r2SCAN+rVV10 predicts that monoclinic In$_{6}$Se$_{5}$S in Cm has a ΔE$_{f}$ of -0.7 eV per atom.